Calculations on tetragonal Au4AgMg2 in I4/mmm, tetragonal with r2SCAN meta-GGA yield a crystallographic density Dx of 11.94 g/cm3, an average nearest-neighbor distance of 2.852 angstrom, an a of 5.704 angstrom, a cell length c of 8.077 angstrom and a mean Ag-site bond distance (CN = 12) of 2.853 angstrom.